Calculations on Ag1 I4 Na5 (I4/mmm, No. 139) with phonons at Γ and the response to a field (r2SCAN+rVV10) yield a total (electronic + ionic) dielectric constant passed to AMSET of 9.0 and an effective POP energy of 14 meV.